the reactant complex of the gas-phase protolysis MoF6 + HN(CH3)2 → Mo(N(CH3)2)F5 + HF, singlet by ωB97X-D3(BJ) → entropy with respect to the infinitely separated reactants (298 K, 1 bar) -180.9 J/(mol K), Hirshfeld group charge Q of the atoms originating from the first reactant -0.26 e
the reactant complex of the gas-phase ligand exchange SiH3N(CH3)2 + Al(CH3)3 → SiH2(CH3)(N(CH3)2) + AlH(CH3)2, singlet by ωB97X-D3(BJ) → entropy with respect to the infinitely separated reactants (298 K, 1 bar) -196.5 J/(mol K), d(N–Al) of the additional bond between the reactants 2.08 Å, MBO(N–Al) for the additional bond between reactants 1 and 2 0.41, Hirshfeld group charge Q of the atoms originating from the first reactant 0.31 e
the product complex of the gas-phase reaction Si(OCH3)3(CH2CH2CH3) + SiF(OH)(OSiH3)2 → Si(OCH3)2(CH2CH2CH3)(OSiF(OSiH3)2) + CH3OH, singlet; second reactant: a molecular model of a silanol beside a fluoride; surface modeled: silica by ωB97X-D3(BJ) → entropy with respect to the infinitely separated reactants (298 K, 1 bar) -214.8 J/(mol K), Hirshfeld group charge Q of the atoms originating from the first reactant 0.21 e
an intermediate of the gas-phase oxidative addition RhCl(CO)2 + SiH4 → RhH(SiH3)Cl(CO)2, singlet, with both the old and the new bonds by ωB97X-D3(BJ) → entropy with respect to the infinitely separated reactants (298 K, 1 bar) -135.8 J/(mol K), Hirshfeld group charge Q of the atoms originating from the first reactant 0.02 e
gas-phase complex formed between MoOCl₄ and cyclic OSiH₂OSiH₂OSiH₂ before they react to yield MoO(OSiH₂OSiH₂OSiH₂Cl)Cl₃, singlet; second reactant: a molecular model of a siloxane ring of three Si; surface modeled: silica by ωB97X-D3(BJ) → entropy with respect to the infinitely separated reactants (298 K, 1 bar) -172.0 J/(mol K), Hirshfeld group charge Q of the atoms originating from the first reactant 0.07 e
reaction intermediate of MoOCl₃ + AlI₃ → MoOCl₂I + AlClI₂ (ligand exchange, gas phase), doublet, with both the old and the new bonds by ωB97X-D3(BJ) → entropy with respect to the infinitely separated reactants (298 K, 1 bar) -188.5 J/(mol K), Hirshfeld group charge Q of the atoms originating from the first reactant -0.02 e, net spin population on the first reactant fragment 0.97
pre-reaction complex of the gas-phase insertion HfCl₄ + SiCl₂ → Hf(SiCl₃)Cl₃, singlet by ωB97X-D3(BJ) → entropy with respect to the infinitely separated reactants (298 K, 1 bar) -178.6 J/(mol K), d(Hf–Cl) of the additional bond between the reactants 2.66 Å, MBO(Hf–Cl) for the additional bond between reactants 1 and 2 0.41, Hirshfeld group charge Q of the atoms originating from the first reactant -0.12 e
AlH(CH₃)₂···Si(CH₃)(OSiH₃)₃ product complex formed from Al(CH₃)₃ and SiH(OSiH₃)₃ in the gas phase, singlet; second reactant: a molecular model of a hydride; surface modeled: silica by ωB97X-D3(BJ) → entropy with respect to the infinitely separated reactants (298 K, 1 bar) -187.0 J/(mol K), d(Al–O) of the additional bond between the reactants 1.99 Å, MBO(Al–O) for the additional bond between reactants 1 and 2 0.42, Hirshfeld group charge Q of the atoms originating from the first reactant -0.05 e
the reactant complex of the gas-phase protolysis CuCl + HN(CH3)2 → Cu(N(CH3)2) + HCl, singlet by ωB97X-D3(BJ) → entropy with respect to the infinitely separated reactants (298 K, 1 bar) -148.0 J/(mol K), Hirshfeld group charge Q of the atoms originating from the first reactant -0.24 e
product complex of the gas-phase reaction Ru(EtCp)(dmpd) + Si(NH2)4 → Ru(NHSi(NH2)3)(dmpd) + EtCpH, singlet; second reactant: a molecular model of an amino group; surface modeled: silicon nitride; EtCpH: 1-ethylcyclopentadiene, dmpd: 2,4-dimethylpentadienyl by ωB97X-D3(BJ) → entropy with respect to the infinitely separated reactants (298 K, 1 bar) -194.7 J/(mol K), d(Ru–N) of the additional bond between the reactants 2.15 Å, MBO(Ru–N) for the additional bond between reactants 1 and 2 0.51, Hirshfeld group charge Q of the atoms originating from the first reactant 0.13 e
post-reaction complex of the silylation Rh(CH₂CHCH₂)(CO)₂ + SiH₄ → Rh(SiH₃)(CO)₂ + CH₃CHCH₂ in the gas phase, singlet by ωB97X-D3(BJ) → entropy with respect to the infinitely separated reactants (298 K, 1 bar) -112.5 J/(mol K), C···Si separation in the shorter of the additional bonds joining the reactants 2.82 Å, C–Si Mayer bond order (shorter extra bond linking the reactants) 0.15, r(C-Si) for the longer additional inter-reactant bond 2.87 Å, Mayer bond order of the longer additional C-Si bond between the two reactants 0.15, Hirshfeld group charge Q of the atoms originating from the first reactant 0.11 e
prereaction complex for the ligand exchange IrCl(CO)₃(g) + BH₃(g) → IrH(CO)₃(g) + BH₂Cl(g), singlet by ωB97X-D3(BJ) → entropy with respect to the infinitely separated reactants (298 K, 1 bar) -131.8 J/(mol K), d(Ir–B) of the additional bond between the reactants 2.44 Å, MBO(Ir–B) for the additional bond between reactants 1 and 2 0.40, Hirshfeld group charge Q of the atoms originating from the first reactant 0.30 e
pre-reaction adduct for gas-phase formation of HCl and Si(OSiH₃)₃(NHC₆H₅) from C₆H₅NH₂ and SiCl(OSiH₃)₃, singlet; second reactant: a molecular model of a chloride; surface modeled: silica by ωB97X-D3(BJ) → entropy with respect to the infinitely separated reactants (298 K, 1 bar) -198.5 J/(mol K), Hirshfeld group charge Q of the atoms originating from the first reactant 0.10 e
an intermediate of the gas-phase ligand exchange Ir(CH2CHCH2)(CO)3 + Si2H6 → IrH(CO)3 + CH2CHCH2SiH2SiH3, singlet, whose only reacting bonds are the old Ir-C and the new Ir-H by ωB97X-D3(BJ) → entropy with respect to the infinitely separated reactants (298 K, 1 bar) -152.8 J/(mol K), d(Ir–Si) of the additional bond between the reactants 2.41 Å, MBO(Ir–Si) for the additional bond between reactants 1 and 2 0.70, Hirshfeld group charge Q of the atoms originating from the first reactant 0.16 e
reactant complex of the gas-phase oxidative addition Ir(EtCp) + HI → IrH(EtCp)I, triplet by ωB97X-D3(BJ) → entropy with respect to the infinitely separated reactants (298 K, 1 bar) -139.2 J/(mol K), Hirshfeld group charge Q of the atoms originating from the first reactant -0.19 e, net spin population on the first reactant fragment 1.88
the product complex of the gas-phase reaction Si(CH3)2(N(CH3)2)2 + Si(O)(OSiH3)3 → Si(CH2)(CH3)(N(CH3)2)2 + Si(OH)(OSiH3)3, doublet; second reactant: a molecular model of a non-bridging oxygen, which is an Si-O radical; surface modeled: silica by ωB97X-D3(BJ) → entropy with respect to the infinitely separated reactants (298 K, 1 bar) -218.5 J/(mol K), Hirshfeld group charge Q of the atoms originating from the first reactant 0.31 e, net spin population on the first reactant fragment 0.97
product complex of the gas-phase ligand exchange Ir(acac)(cod) + SiH2Cl2 → Ir(cod)Cl + SiH2ClOC(CH3)(CHC(CH3)(O)), singlet; acac: acetylacetonate, cod: 1,5-cyclooctadiene by ωB97X-D3(BJ) → entropy with respect to the infinitely separated reactants (298 K, 1 bar) -176.7 J/(mol K), d(Ir–Cl) of the additional bond between the reactants 2.44 Å, MBO(Ir–Cl) for the additional bond between reactants 1 and 2 0.43, Hirshfeld group charge Q of the atoms originating from the first reactant 0.18 e
an intermediate of the gas-phase ligand exchange WO2Cl2 + AlH3 → WH(O)2Cl + AlH2Cl, singlet, with both the old and the new bonds by ωB97X-D3(BJ) → entropy with respect to the infinitely separated reactants (298 K, 1 bar) -143.8 J/(mol K), d(W–Al) of the additional bond between the reactants 3.07 Å, MBO(W–Al) for the additional bond between reactants 1 and 2 0.20, Hirshfeld group charge Q of the atoms originating from the first reactant -0.04 e
the reactant complex of the gas-phase protolysis RuF5 + N2H4 → Ru(NH2NH)F4 + HF, quartet by ωB97X-D3(BJ) (remark: spin-contaminated) → entropy with respect to the infinitely separated reactants (298 K, 1 bar) -130.9 J/(mol K), Hirshfeld group charge Q of the atoms originating from the first reactant -0.58 e, net spin population on the first reactant fragment 3.99
the product complex of the gas-phase reaction CH3CH2SH + Si(OCH3)(OSiH3)3 → Si(OH)(OSiH3)3 + CH3CH2SCH3, singlet; second reactant: a molecular model of a methoxy group; surface modeled: silica by ωB97X-D3(BJ) → entropy with respect to the infinitely separated reactants (298 K, 1 bar) -186.5 J/(mol K), Hirshfeld group charge Q of the atoms originating from the first reactant 0.21 e
pre-reactive complex for the protonolysis reaction Al(CH₃)₃ + HCOOH → Al(HCOO)(CH₃)₂ + CH₄ in the gas phase, singlet by ωB97X-D3(BJ) → entropy with respect to the infinitely separated reactants (298 K, 1 bar) -165.5 J/(mol K), Hirshfeld group charge Q of the atoms originating from the first reactant -0.21 e
prereaction complex for the ligand exchange WOF₄(g) + AlH₃(g) → WH(O)F₃(g) + AlH₂F(g), singlet by ωB97X-D3(BJ) → entropy with respect to the infinitely separated reactants (298 K, 1 bar) -144.6 J/(mol K), d(W–Al) of the additional bond between the reactants 2.83 Å, MBO(W–Al) for the additional bond between reactants 1 and 2 0.24, d(O–Al) of the additional bond between the reactants 1.85 Å, MBO(O–Al) for the additional bond between reactants 1 and 2 0.64, Hirshfeld group charge Q of the atoms originating from the first reactant -0.07 e
the reactant complex of the gas-phase oxidative addition Rh(Me-amd)(CO) + HCl → RhH(Me-amd)Cl(CO), singlet; Me-amd: N,N'-dimethylacetamidinate by ωB97X-D3(BJ) → entropy with respect to the infinitely separated reactants (298 K, 1 bar) -128.6 J/(mol K), Hirshfeld group charge Q of the atoms originating from the first reactant -0.18 e
the reactant complex of the gas-phase abstraction Ir(MeCp)(chd) + OH → Ir(cyclo[CH2CHCHCHCHCH])(MeCp) + H2O, doublet; chd: 1,3-cyclohexadiene by ωB97X-D3(BJ) → entropy with respect to the infinitely separated reactants (298 K, 1 bar) -137.7 J/(mol K), d(Ir–O) of the additional bond between the reactants 1.95 Å, MBO(Ir–O) for the additional bond between reactants 1 and 2 0.91, Hirshfeld group charge Q of the atoms originating from the first reactant 0.24 e, net spin population on the first reactant fragment 0.83